Calculated properties

Formula; Space group; Theory; Calculated bandgap energy [eV]
Na3SeO4F; I4/mcm, No. 140; CAM-B3LYP; 8.80